DFT results

Zr₆InBi (No. 38) was studied in r²SCAN, where its electronic density of states at the Fermi level N(E_F) equals 0.68 per eV per atom.